Simulation summary

Compound  Symmetry  Case  Method  Remark  Result
amorphous In-Zn-O with In:Zn = 1:1  -  In atom (neighbours O at 2.11, 2.15, 2.26 and 2.28 Å; H at 1.76 Å; nearest metal Zn at 3.00 Å; 1.76 Å from the defect) at an O vacancy with one H 4.2 Å away (charge +1; as H on metal; the missing O was bonded to 3 In and 1 Zn; the metals nearest to the vacant site are In at 2.0 Å, In at 2.3 Å, In at 2.5 Å, Zn at 2.6 Å and Zn at 2.6 Å)  DFT-r2SCAN  not checked against measurements; a learned potential made the glass; without the cell's charged background, about 0.2 eV higher per unit of positive charge; with the core hole its sign may differ  initial-state In 1s core-level binding energy shift relative to the In average in the defect-free film 0.15 eV; In 1s binding energy shift in the initial-state approximation, relative to the same atom without the defect 0.13 eV
Si3N4/GaN (polar faces)  -  Si atom (bonded to 3 N at 1.73 to 1.77 Å and 1 Si at 2.63 Å; 1.3 Å from the defect's centre; 3.3 Å into the amorphous Si3N4 from the interface at the N face (000-1) of GaN) at an N vacancy (charge -1; 4.0 Å into the amorphous Si3N4 from the interface at the N face (000-1) of GaN) in a stack  r2SCAN ΔSCF on HSE06 geometries  atoms' shifts narrowly missed their lab check; one small model of the interface; a bond of the stack has broken; the frozen core made Si's shifts 12% too large in test molecules  ΔBE(Si 2p) vs. the interior mean of defect-free amorphous Si3N4 -1.65 eV
F on O's site in amorphous In-Ga-Zn oxide (In:Ga:Zn = 3:1:2)  -  -  HISS  a learned potential made the glass; not checked against measurements; the sites that gave a value needn't be typical; some of the neutral vacancies are shallow in r2SCAN, and may ionise in a larger cell  standard deviation over sites of the Fermi level, counted upwards from the conduction band minimum, at which the ion takes two electrons and parts into a neutral O vacancy and a distant ion (charge +1) 0.32 eV
adsorbate-free Ru(0001)  -  band of the symmetric C-H stretch of CH3 bonded to three Ru (2 modes per cell) at the reacting site before the step AlMe2* → AlMe* + Me* (earlier: AlMe3 monomer dissociates at its bond to Me), 1.0 nm² cell  rev-vdW-DF2  not checked against measurements; one Me had left the Al atom beforehand, which the equation doesn't show; other bonds also changed, which the equation doesn't show  infrared intensity per cell for polarization perpendicular to the surface 0.3 km/mol
amorphous SiO2 with 2.1 OSiMe3 and 2.1 OH per nm²  -  O atom (in O2; bonded to O, and to C of the surface) of reacted O2 (turned into CH3O2 (with CH3 from the slab, on Si)), coverage 0.69 per nm²  HSE06 ΔSCF on r2SCAN+rVV10 geometries  its lab check passed, but had no case like this; one small patch, and a learned potential made the glass; the surface is metastable, as it has a lower form; other products may be lower; less sure, as electrons probably drifted into a level that the hole pulls down  E_B(O 1s) (adsorbate-free surface E_vac = 0, calibrated to one experimental line) 538.63 eV; E_B(O 1s) − E_B(substrate O 1s) 1.09 eV
the aqueous cleavage of the Si-N bond of Si(NH2)3-NH2 (a cluster model of silicon nitride) by acid hydrolysis with H3O⁺  -  no further explicit waters, etchant at 1 mol/L, associative path  B3LYP-D4/C-PCM  this method missed its lab check; with so few waters the barrier may be far off; ωB97M-V's Si-N barriers are far below those from measured etch rates  free-energy increase ΔG at 25 °C between the two states identified by ωB97M-V as setting the barrier 78.7 kJ mol⁻¹
GB diffusion of C in the Σ5 (210)[001] symmetric tilt GB of fcc Au  -  -  RPBE  the same calculation in r2SCAN missed its lab check  segregation energy, E_seg, with respect to the most stable bulk site in Au (negative for attraction) -0.59 eV
fluorinated α-Al2O3(0001), with 15.3 bridging F per nm², then modified (O replaced by 2 F: 0.7 per nm²)  -  recoil ejection of AlF from the surface, kick along the outward normal to the group AlF as a whole, which has 3 Al-F bonds to the surface and whose Al lies 1.63 Å below the highest atom, 1.37 nm² cell at 0 K, one trajectory after a recoil of 17.78 eV, the departing fragment being the kicked atoms with any ligands that hung on them, less any that have broken away  r2SCAN molecular dynamics  -  rise of the departing fragment at 6.27 fs 0.53 angstrom; rise of the departing fragment at 12.79 fs 1.03 angstrom; rise of the departing fragment at 20.15 fs 1.50 angstrom; rise of the departing fragment at 29.85 fs 2.00 angstrom; rise of the departing fragment at 43.74 fs 2.55 angstrom; rise of the departing fragment at 59.68 fs 3.06 angstrom
near-interface oxygen vacancy in a-La2O3/a-SiO2  -  5.9 Å into the amorphous SiO2 from interface 1, total charge 0, reaction: Si-Si + H2O → Si-OH + H-Si  HISS  one path at one site in one model; not checked against measurements  energy of the reaction-path starting point relative to the neutral site and H2O at infinite separation -0.31 eV; E_TS relative to neutral site + H2O(g) 1.00 eV; final-state energy on the reaction path, measured from the unreacted neutral site and isolated H2O -1.50 eV
monolayer h-BN  -  reaction NH3 → NH2* + H* (dissociative adsorption), 1.35 nm² cell  r2SCAN+rVV10  charges from the smooth valence density  QTAIM charge on the reacting B atom at the transition state 2.28 e; QTAIM charge on the reacting H atom at the transition state 0.51 e
clean Si(100)-p(2×2) with buckled dimers  -  band of the rock of CH3 bonded to N (the 2nd highest in wavenumber of 3 such; one mode per cell) at the reacting site after the step SiMe3(NMe2) → SiMe3* + NMe2*, 1.2 nm² cell  r2SCAN+rVV10  not checked against measurements; the product may have lower forms  infrared intensity per cell for polarization perpendicular to the surface 2.2 km/mol
a-InGaZnO (In:Ga:Zn = 3:1:1)  -  O atom (neighbours In at 2.01 Å (which has 4 O), In at 2.14 Å (5 O), In at 2.24 Å (6 O); 2.52 Å from the defect) at an O vacancy (charge 0; the missing O was bonded to 2 In and 1 Ga; nearest metals In at 1.6 Å, Ga at 1.7 Å, In at 2.2 Å, In at 3.1 Å and Zn at 3.5 Å)  HSE06 on r2SCAN geometries  such values missed their lab check; a learned potential made the glass; the sign means little, as η is near 1  oxygen-17 quadrupolar coupling C_Q 3.28 MHz; η_Q 0.98
SiH(NMe2)3 adsorbed on bare hexagonal La2O3(0001)  -  coverage 0.83 per nm², intact  r2SCAN+rVV10  -  shortest adsorbate–surface N–La distance 2.82 angstrom; shortest adsorbate–surface H–La distance 2.52 angstrom; shortest adsorbate–surface Si–O distance 1.67 angstrom; largest change in Si-H bond length on adsorption 0.231 angstrom; largest change in Si-N bond length on adsorption 0.092 angstrom; largest change in C-N bond length on adsorption 0.018 angstrom
gaseous AsH2(hmds)⁻  -  doublet, in loosely held pieces, anion of: (bis(trimethylsilyl)amino)arsine  ωB97X-D3(BJ)  -  zero-point energy 6.583 eV
InGaZnO4  P2/m  Li_Zn–Zn_Ga center, Ga and Zn ordered in rows, charge +1, spin 3/2, about C1 symmetry, nucleus: Ga with 5 O at 1.87 to 2.14 Å, 1.91 Å from the atom with the most spin  PBEsol on HSE06 geometries  -  spin density integrated over the atom's Voronoi cell -0.007 electrons
shorted Hf0.5Zr0.5O2-based FeCAP (Pca21 phase, (111) orientation) with Pt(111) electrodes  -  6 cation planes thick, ordered alloy, fcc Pt strained to fit the film, abrupt single-domain model, polarization counted from cubic fluorite, with 1 O removed for each outermost cation at its top interface, polarized away from the top interface  RPBE on r2SCAN+rVV10 geometries  not checked against measurements; an electrode reconstructed in the reference capacitor; includes any change in the interface's reconstruction  uncorrected oxygen removal energy at the stoichiometric interface with respect to O2 at 0 K 2.54 eV per O removed
hydroxylated monoclinic ZrO2(001) surface (7.5 bridging OH/nm²)  -  N atom (in C6H18HfN3; bonded to 2 C and Hf; one of 2 alike) of the adsorbed product of the step O-H* + Hf(NMe2)4 → O-Hf(NMe2)3* + HNMe2, coverage 0.93 per nm²  r2SCAN ΔSCF on r2SCAN+rVV10 geometries  not checked against measurements; the product may have lower forms  ΔE_B(N 1s) vs. N bonded to 2 C and 1 Hf in Hf(NMe2)4(g) -0.68 eV; initial-state N 1s binding energy shift (vs. N bound to 2 C and Hf in gaseous TDMAH) 0.23 eV; N 1s final-state shift referenced to N bonded to 2 C and Hf in gaseous TDMAHf -0.91 eV
α-AlF3(01-12) at its sixfold site  -  top Al atom (originally bonded to 6 F) carrying 2 CO, 1.92 nm² cell  r2SCAN+rVV10  a state may be metastable  Bader charge on Al 2.63 e; combined Bader charge of the ligands -0.04 e; Δz of the Al atom (positive outward) -0.05 angstrom; length of the shortest bond between Al and a surface atom 1.73 angstrom; number of surface bonds retained by the Al atom 4
CH on O-precovered Ir(211) (3.7 O/nm²)  -  1.09 nm² cell  rev-vdW-DF2  -  shortest C-Ir distance (adsorbate C, surface Ir) 2.01 angstrom; intramolecular C–H bond length of the adsorbed species 1.10 angstrom
hydroxylated monoclinic HfO2(001), with 7.6 bridging OH per nm²  -  surface Hf atom (bonded to 6 O, and to S of the adsorbate; 1.1 Å below the adsorbate-free surface's top heavy atom) beside intact adsorbed EtSH, coverage 0.95 per nm²  PBEsol ΔSCF on r2SCAN+rVV10 geometries  its lab check passed, but had no case like this; its calibration, in a metal, may not carry over; less sure for a transition metal in a compound  E_B(Hf 4f7/2) (adsorbate-free surface E_vac = 0, calibrated to one experimental line) 20.95 eV
YAl3N4  Cm  Ba_Al center, an ordered alloy, on the 2a site with 4 N neighbours at a mean 1.96 Å  DD-RSH-CAM  this method missed its lab check on levels  PL FWHM (300 K, electron capture, initial charge 0) 0.60 eV
[Cu(CN)2(H2O)2]- in aqueous media  -  seesaw, singlet, ligand bound by 2 C; ligand, in any protonation state: cyanide  ωB97M-V/SMD//B3LYP-D4 with 12 explicit outer waters  -  total outer-water charge (IAO) -0.14 e
subsurface interstitial O under the N-terminated ε-TaN(10-11) surface  -  the most weakly bound atom of an adsorbed layer of 4.8 O atoms/nm² (4 per cell), with the others left on the surface, most stable site up to 2.15 Å deep  RPBE on rescaled rev-vdW-DF2 geometries  the same calculation in rev-vdW-DF2 missed its lab check on pure metals; metastable, as a structure with another adatom moved lies lower  energy referenced to oxygen adsorbed on the surface 1.73 eV
β-Si3N4(0001) (6.0 NH2/nm², 6.0 NH/nm²) after uptake of 1.3 HF/nm²  -  reaction HF(g) → HF(surface, split or whole), 1.50 nm² cell  HSE06//r2SCAN+rVV10  not checked against measurements  cumulative average reaction energy up to this coverage, starting from zero -1.25 eV; mean energy change of the reaction on going from 0.7 nm⁻² to this coverage -1.34 eV
AlN  -  Ti_Al–Zn_Al center, charge -1, spin 1/2, about Cs symmetry, nucleus: Ti with 4 N at 1.90 to 2.10 Å, part of the defect and with the most spin  PBEsol on HSE06 geometries  not checked against measurements  ⁴⁷Ti QCC 23.7 MHz
gaseous WClBr2  -  name: dibromochlorotungsten  G0W0@ωB97X-D3(BJ)//ωB97X-D3(BJ)  not checked against measurements  ionization energy of occupied level 1, counted from the highest, degenerate levels grouped 8.4 eV; ionization energy of occupied level 2, counted from the highest, degenerate levels grouped 9.4 eV; ionization energy of occupied level 3, counted from the highest, degenerate levels grouped 11.2 eV; ionization energy of occupied level 4, counted from the highest, degenerate levels grouped 11.5 eV; ionization energy of occupied level 5, counted from the highest, degenerate levels grouped 11.8 eV; ionization energy of occupied level 6, counted from the highest, degenerate levels grouped 12.2 eV
adsorbate-free W(110)  -  Mo atom (bonded to 8 C, and to 4 W of the surface) of intact adsorbed Mo(C6H6)2, coverage 0.88 per nm²  r2SCAN+rVV10  partly dissociated, with a bond stretched by over 18%  shortest Mo–C bond length 2.26 angstrom; maximum bond distance r_max(Mo–C) 2.42 angstrom; shortest Mo–W bond length to the surface 2.63 angstrom; longest Mo–W bond length to the surface 3.00 angstrom; height above the topmost non-hydrogen atom of the adsorbate-free surface 2.2 angstrom
monoclinic Ga2O3  -  Fe_Ga–Hf_Ga center, charge +1, spin 5/2, on the Ga site with 6 O at a mean 2.00 Å and the Ga site with 6 O at a mean 2.00 Å, about C1 symmetry, nucleus: O with 3 Ga at 1.87 to 2.09 Å and 1 Fe at 2.05 Å, 2.05 Å from the atom with the most spin  r2SCAN on HSE06 geometries  in a test radical the isotropic part was over 25% off the all-electron value  isotropic ¹⁷O HFCC -12.2 MHz; axial component of the ¹⁷O hyperfine tensor, (A∥ − A_iso)/2 -3.05 MHz
otherwise clean Si(001)-2×1 with one Ge atom at the nearest like top-layer site not bonded to the site  -  reaction SiH2Cl* → SiH2* + Cl* (decomposition of an adsorbed fragment; the group's Cl moves to a surface Si atom that is three or more bonds from its site, and its Si atom bonds to a surface Si atom that is two bonds from its site) at the two atoms of one dimer (Si-SiH2Cl and Si-Cl), 2.36 nm² cell  r2SCAN+rVV10  this method missed its lab check on barriers; a state with two lone dangling bonds may have a lower, spin-polarized form; the reference surface relaxed to a lower form  reaction barrier 0.56 eV; reverse barrier 1.16 eV
clean rutile TiO2(110)  -  ordered monolayer of the phosphonic acid C12H24F3O3P (R-PO(OH)2 → RPO3H* + H*, R = 12,12,12-trifluorododecyl, H* on a surface anion), 2.61 molecules per nm², 1 per cell  rev-vdW-DF2  this kind of calculation missed its lab check; sensitive to the slab's thickness  monolayer thickness (top atom of the uncoated surface to top atom of the molecules, excluding H) 10.4 angstrom
(100) surface of LiF  -  ligand transfer F* + MoO2Cl2 → Cl* + MoO2FCl, which hands Cl to a top Li atom (originally bonded to 5 F), 1.18 nm² cell  RPBE//r2SCAN+rVV10  not checked against measurements  reactant adsorption energy before reaction (negative means binding) 0.27 eV; overall reaction energy, separated reactants to separated products 0.48 eV
SiMe3Cl adsorbed on bare 4H-SiC(11-20)  -  coverage 0.93 per nm², intact  r2SCAN+rVV10  at best metastable, as a reacted form is lower in r2SCAN+rVV10  adsorption-induced deformation energy of the surface 0.12 eV; adsorbate strain energy (distortion/interaction analysis) 0.12 eV; interaction energy of the deformed adsorbate and surface -1.13 eV; nonlocal dispersion contribution to the adsorption energy -0.38 eV